formula	space group	system	functional	result
NOSb	Cc, #9	-	DSH	calculated direct gap Eg,dir 4.464 eV
MoS3Se5W3	P3m1, #156	(0001) in-plane biaxial strain of -2%	PET-OMAD-S+D3(BJ) (machine-learned potential)	strain energy 12.90 meV/atom; direction-averaged in-plane stress σip (positive for tension) -5.980 GPa